- monoclinic calcium metavanadate in C2/m, #12, Li substitutional on Ca: r2SCAN with HSE06 band edges (remark: further charges may be stable) PL FWHM (300 K, electron capture, initial charge 0) 0.64 eV
- monoclinic RbBiCr4O14 in P2_1/c, #14, H in an interstitial position: r2SCAN with HSE06 band edges (+1/0) CTL above the VBM 2.16 eV, (+1/0) CTL below the CBM 1.26 eV
- antifluorite magnesium methanide, B substitutional on C: r2SCAN with HSE06 band edges photoluminescence linewidth at room temperature for recombination of a valence-band hole with the defect in charge state -1 0.30 eV
- orthorhombic ErPd2Si in Pnma, #62, neutral Er-site vacancy, Er-rich growth conditions: r2SCAN meta-GGA energy of formation with atoms fixed at their unrelaxed positions 3.81 eV, net magnetic moment change without the 4f contribution 0.0 μB
- cubic Fe7Pt (211) surface in Im-3m, #229, top layer a half-occupied layer of Fe, then Fe3Pt: r2SCAN meta-GGA scalar surface stress ½ Tr f (positive if tensile) 1.8 N/m
- xilingolite (Pb3Bi2S6), (010) slab, top layer Pb3Bi2S6, then Pb3Bi2S6: r2SCAN+rVV10 surface energy 0.6 J m-2
- monoclinic Cs3NaPt2(CN)8·3H2O (010) surface in C2/c, #15, top layer Pt2C8N6, then 2 N: r2SCAN+rVV10 outward relaxation of surface Pt atoms relative to the slab center -0.07 angstrom
- triclinic SrBi6O4(PO4)4 in P-1, #2, O-site vacancy, 2i position, fractional coordinates 0.32, 0.91, 0.9: r2SCAN with HSE06 band edges (remark: further charges may be stable) (+2/0) CTL above the VBM 2.65 eV, (+2/0) CTL below the CBM 2.28 eV
- monoclinic hafnium(IV) oxide, complex formed by a Ca substitutional on Hf and a Si substitutional on Hf: HSE06 hybrid DFT (remark: the host may rearrange around Ca_Hf–Si_Hf(0)) (0/−2) CTL above the VBM 1.57 eV, (0/−2) CTL below the CBM 4.12 eV
- triclinic C21H13CdNO4 (1-10) surface in P-1, #2, top layer O (out of O2H), then 2 H, CH, OH (out of O2H) and H, from the bulk band edges: HSE06 hybrid DFT electron affinity χ 3.3 eV
- tetragonal strontium zirconium trioxide (110) surface in I4/mcm, #140, top layer O, then Zr2O2, from the bulk band edges: HSE06 hybrid DFT ionisation energy 6.5 eV
- Cr(BF4)2 in C2/c, (10-1) surface, ending in F over F and B: r2SCAN+U outward relaxation of surface F atoms relative to the slab center 0.03 angstrom
- eulytite-type bismuth orthogermanate: r2SCAN with HSE06 band edges p-type Fermi-level pinning energy relative to the valence band maximum 1.13 eV, n-type doping limit (E_CBM − EF) 1.19 eV
- orthorhombic CaTi2O4 (130) surface in Cmcm, #63, top layer CaO, then 2 O, from the bulk band edges: r2SCAN+U electron affinity χ 1.3 eV
- delafossite LaCuO2, Mg substitutional on La: r2SCAN with HSE06 band edges (remark: further charges may be stable) (0/−1) CTL above the VBM 0.92 eV, (0/−1) CTL below the CBM 2.95 eV
- monoclinic vanadium trifluoride oxide in P2_1/c, #14, neutral F-site vacancy, Wyckoff position 4e at (0.41, 0.61, 0.81), F-rich limit: r2SCAN+rVV10 energy of formation with atoms fixed at their unrelaxed positions 4.23 eV, total magnetic moment change ΔM 1 μB
- Cd3TeS2 in Fdd2: r2SCAN+rVV10 V/N 28 Å^3/atom
- orthorhombic ordered PbZr0.2Ti0.8O3 in Cmm2, #35, Pb-site vacancy, at (0, 0, 0) on Wyckoff site 2a, growth optimized to form this defect: r2SCAN with HSE06 band edges defect formation energy at mid-gap 0.36 eV
- ScRu2 in P63/mmc, (10-10) surface, ending in Sc2Ru over 2 Ru: r2SCAN meta-GGA WF 3.6 eV
- monoclinic ordered Hf0.5Zr0.5O2 in Pc, #7, complex formed by a W substitutional on Hf and H in an interstitial position, ordered alloy phase: HSE06 hybrid DFT (remark: some electrons of W_Hf–H_i(-3) may be the host's own; some electrons of W_Hf–H_i(-5) may be the host's own; W_Hf–H_i(-5) may not be converged; the host may rearrange around W_Hf–H_i(-5)) (−3/−5) CTL above the VBM 5.29 eV, (−3/−5) CTL below the CBM 0.29 eV
- orthorhombic tungstia (001) surface in P2_12_12_1, #19, top layer O, then WO2, from the bulk band edges: HSE06 hybrid DFT ionisation energy 9.1 eV
- tetragonal MnAlSi in I4mm, #107, Sb substitutional on Si, defect formation energy minimized over growth conditions: r2SCAN with HSE06 band edges (remark: further charges may be stable) defect formation energy at mid-gap 2.48 eV
- C12H12Cl4Cu2N6 in C2/c, (001) surface, ending in H over CH, H (out of CuH), C (out of C2H), C, Cl, N, C, CH (out of C2H), Cu (out of CuH), C and NH2Cl: r2SCAN+rVV10 surface energy 0.3 J m-2
- monoclinic bismuth pyrotitanate in C2/m, #12, Ti-site vacancy, defect formation energy minimized over growth conditions: r2SCAN with HSE06 band edges (remark: further charges may be stable) defect formation energy of the +3 charge state for EF at the valence band edge 2.20 eV, defect formation energy of the +2 charge state for EF at the valence band edge 2.80 eV, defect formation energy of the +1 charge state for EF at the valence band edge 3.49 eV, defect formation energy of the 0 charge state for EF at the valence band edge 4.16 eV, defect formation energy of the -1 charge state for EF at the valence band edge 5.46 eV, defect formation energy of the -2 charge state for EF at the valence band edge 6.91 eV
- diamond cubic Si in Fd-3m, Ge on Si's site next to In on Si's site: HSE06 hybrid DFT net spin moment at charge -1 0 μB
- tetragonal Sc3Pd12Sn in P4/mmm, #123, neutral Pd-site vacancy, 1d position, fractional coordinates 0.5, 0.5, 0.5, Pd-rich chemical potential: r2SCAN meta-GGA energy of formation with atoms fixed at their unrelaxed positions 1.13 eV, total magnetic moment change ΔM 0.0 μB
- β-Zn2P2O7 in C2/m, Li on Zn's site: r2SCAN with HSE06 band edges (remark: further charges may be stable) no. of unpaired electrons for defect charge 0 1, no. of unpaired electrons for defect charge -1 0.00
- ZnTi(BO3)2 in P21/c, Ti on Zn's site: r2SCAN with HSE06 band edges (remark: further charges may be stable) (+2/+1) CTL above the VBM 3.03 eV, (+2/+1) CTL below the CBM 1.35 eV, (+1/0) CTL above the VBM 3.69 eV, (+1/0) CTL below the CBM 0.70 eV
- Ba2ZnGe2O7 in P-421m, self-trapped hole: r2SCAN meta-GGA polaron stabilization energy 0.68 eV, energy level above the valence band maximum 1.66 eV, structural distortion energy ΔE_dist 0.98 eV
- triclinic ordered CaZr0.5Ti0.5SiO5 in P-1, #2, Li substitutional on Ca, defect formation energy minimized over growth conditions: r2SCAN with HSE06 band edges (remark: further charges may be stable) defect formation energy at mid-gap 0.85 eV
- γ-Au5Zn8 (100) surface, top layer Au2Zn4, then Au2Zn4: r2SCAN meta-GGA WF 4.4 eV
- tetragonal La3Co2B2N3 (101) surface in I4/mmm, #139, top layer a half-occupied layer of N, then La and Co: r2SCAN meta-GGA surface energy 1.8 J m-2